Within ωB97X-D3(BJ), gaseous TaF4(NH2)⁻ (doublet, anion of: amidotetrafluorotantalum) is found to have a maximum bond angle θ(F-Ta-N) of 113 deg.
gaseous TaF4(NHtBu)⁺ (doublet, cation of: (tert-butylamido)tetrafluorotantalum) was studied in ωB97X-D3(BJ) (remark: the ion is at best metastable), where its maximum bond angle θ(F-Ta-N) equals 135 deg.
gaseous TaF4(NCO)⁻ (doublet, anion of: tetrafluoro(isocyanato)tantalum) was studied in ωB97X-D3(BJ), where its maximum bond angle θ(F-Ta-N) equals 124 deg.
Within ωB97X-D3(BJ), gaseous TaF5(NHMe2)⁻ (doublet, anion of: (dimethylamine)pentafluorotantalum) is found to have a maximum bond angle θ(F-Ta-N) of 179 deg.